Calculations on the tungsten–magnesium complex (W(Hf)–Mg(Hf)) in baddeleyite-type HfO2 (charge -2, spin 1, about C1 symmetry, nucleus: Mg with 6 O at 2.03 to 2.25 Å, part of the defect, 3.16 Å from the atom with the most spin) with PBEsol on HSE06 geometries (remark: the isotropic part lacks core polarization) yield a ²⁵Mg isotropic hyperfine coupling constant of -1.16 MHz and an axial component b of the ²⁵Mg hyperfine tensor (A_∥ = A_iso + 2b) of -0.14 MHz. Calculations on a C atom (bonded to H and 2 C; 2.4 Å above the adsorbate-free surface's top heavy atom; one of 2 alike) of intact adsorbed pyridine on hydroxyl-terminated alpha-Al2O3(1-102) with 4.1 terminal and 4.1 bridging OH groups per square nanometer (adsorption density 0.82 nm⁻²) with r2SCAN ΔSCF on r2SCAN+rVV10 geometries (remark: not checked against measurements) yield a core-level C 1s binding-energy shift (relative to C bonded to H and 2 C in gaseous pyridine, the lower in binding energy of 2 such) of -0.60 eV, an initial-state part of the C 1s shift (relative to C bonded to H and 2 C in gaseous pyridine, the lower in binding energy of 2 such) of 0.38 eV and a final-state (screening) part of the C 1s shift (relative to C bonded to H and 2 C in gaseous pyridine, the lower in binding energy of 2 such) of -0.98 eV. Calculations on the fluorine–scandium complex (F(i)–Sc(Si)) in 4H-SiC (4H polytype, charge +1, spin 1/2, on the quasi-cubic site of Si, about Cs symmetry, nucleus: Sc with 1 F at 1.88 Å, 4 C at 2.06 to 2.20 Å and 3 Si at 2.60 Å, part of the defect, 2.17 Å from the atom with the most spin) with r2SCAN on HSE06 geometries (remark: not checked against measurements) yield an eQV_zz/h at the ⁴⁵Sc nucleus of -23.3 MHz. With transition-state theory on r2SCAN+rVV10, we obtain for the etch step (*CH2)SiF(CH3)2 + HF(g) + H2O(g) → *CH3 + H2O(g) + SiF2(CH3)2(g) (HF breaking the last Si-C back bond, with H2O as the proton's relay) on α-cristobalite SiO2(101) with 4.9 single silanols per nm² (1.63 nm² cell) (remark: this method missed its lab check on barriers) a log₁₀[k(25 °C)/s⁻¹] for reaction from the adsorbed complex of -18.6, a log₁₀[k(250 °C)/s⁻¹] for reaction from the adsorbed complex of -5.4 and a log₁₀[k(600 °C)/s⁻¹] for reaction from the adsorbed complex of 1.7. With r2SCAN+rVV10//rev-vdW-DF2, we obtain for the reaction Mo(PhMe)2(g) + 3 H2(g) → Mo(s) + PhMe(g) + 7/2 C2H4(g) (remark: this method missed its lab check, putting depositions too far uphill) a reaction energy (electronic) of -0.07 eV, a Gibbs reaction energy at 200 °C, all gases at 1 bar each of -0.82 eV, a Gibbs reaction energy at 300 °C, all gases at 1 bar each of -1.05 eV and a Gibbs reaction energy at 400 °C, all gases at 1 bar each of -1.26 eV. Calculations on trisilylamine adsorbed on fluorinated rutile SnO2(110), with 4.7 terminal F and 4.7 bridging F per nm² (coverage 0.78 per nm², intact) with r2SCAN+rVV10 (remark: the gap nearly closes, so it's sensitive to the cell and method; at best metastable, as a reacted form is lower in r2SCAN+rVV10) yield a net charge of the adsorbed species by Bader partitioning of 0.33 e and a shift in the local vacuum level above the surface upon adsorption of -1.01 eV. With GGA-PBEsol, we obtain for diffusion of the Ge interstitial or interstitialcy along the Σ19 (331)[1-10] symmetric tilt grain boundary in diamond-cubic Si (with charge 0) (remark: not checked against measurements; a filled level lies in the conduction band, so the defect's own charge may not be the cell's) a migration barrier along [11-6] of 1.41 eV, a lowest activation energy for migration along the boundary minus that in the bulk of -0.45 eV and a migration barrier in the easiest direction minus the bulk's, plus the segregation energy of -1.59 eV. With transition-state theory on r2SCAN+rVV10, we obtain for the ligand transfer F* + SiCl2(CH3)2 → Cl* + SiFCl(CH3)2, which hands Cl to a top Hf atom (originally bonded to 6 F) on HfF4(-111) (1.78 nm² cell) (remark: this method missed its lab check on barriers) a log10 of the gas-surface reaction rate per open site in s⁻¹ at 1 Torr and 150 °C, gas phase as the initial state of 0.2, a log10 of the gas-surface reaction rate per open site in s⁻¹ at 1 Torr and 250 °C, gas phase as the initial state of 0.1, a log10 of the gas-surface reaction rate per open site in s⁻¹ at 1 Torr and 350 °C, gas phase as the initial state of 0.0, a log10 of the rate coefficient in s⁻¹ for crossing the activation barrier from the adsorbed state, 150 °C of 6.0, a log10 of the rate coefficient in s⁻¹ for crossing the activation barrier from the adsorbed state, 250 °C of 7.1 and a log10 of the rate coefficient in s⁻¹ for crossing the activation barrier from the adsorbed state, 350 °C of 7.9.